Simulation summary

We ran PBEsol+D3 on antiperovskite SnBa3O and found that its computed VBM–CBM gap is 0.00 eV. When trigonal SnSiC (P-3m1) is calculated with r²SCAN, the lowest optical phonon frequency at Γ (imaginary shown as negative) is 76.89 cm-1. When orthorhombic AlBAsSb (Pmm2) (uniaxial strain ∥ [001]: +1.5%) is calculated with rSCAN, the electronic density of states near the Fermi level (within about 0.2 eV) is 0.043 states/eV per atom. We ran r²SCAN on hexagonal cesium lithium sulfide (CsLiS) (P6_3/mmc) and found that its cell volume per atom is 27.8 Å³ per atom. When orthorhombic RbO2Cl (Cmcm) ((001) in-plane biaxial strain of +0.5%) is calculated with r2SCAN+D4, the cell volume per atom is 19.8 Å³ per atom. When beta-HgS (F-43m) (+3.6% shear strain between [110] and [001]) is calculated with PET-OMAD-S (machine-learned potential), the elastic strain energy is 2.381 meV per atom and the tangential stress is 0.821 GPa. As measured, unstrained AlSb (ZnS type, F-43m) has an electron mobility of 200 cm²/(V s). As measured, unstrained AlSb (zincblende, F-43m) has a hole mobility of 400 cm²/(V s) (300 K). We ran PBEsol on HSE06 bands+SOC on cubic aluminum antimonide (AlSb) (F-43m) ((111) in-plane biaxial strain of +2%) and found that its μn (directional avg., T = 300 K) is 1200 cm²/Vs, its average electron mobility μe parallel to the strain plane at 300 K is 1699 cm²/Vs, its μn (300 K, normal to strain plane) is 202.1 cm²/Vs, its direction-averaged hole drift mobility at 300 K is 938.7 cm²/Vs, its 300 K average hole mobility in the plane of the applied strain is 500.4 cm²/Vs and its μh (300 K, perpendicular to the strained plane) is 1815 cm²/Vs. We ran DFT-LDA on cubic Ag3SO4F (P-43m) and found that its hole conductivity effective mass (directional harmonic mean) is 1.247 mₑ.